Simulation summary

Task: estimate the r²SCAN+rVV10 result for the reaction SiH2Cl2(g) → SiHCl2* + H* (dissociative adsorption; SiHCl2 goes to the Sb atom and H to the Si atom) at the two atoms of one dimer (bare Si and bare Sb) on clean Si(001)-(2×1) (2.36 nm² cell) (remark: a bare dimer is flat rather than buckled in some state; the saddle covers only part of the step).
Answer: Si-Sb distance at the transition state (a bond that the reaction forms) 4.81 Å, H-Si distance at the transition state (a bond that the reaction forms) 2.23 Å, Si-H distance at the transition state (a bond that the reaction breaks) 1.53 Å and lower bound on the transition state's imaginary frequency 250 cm-1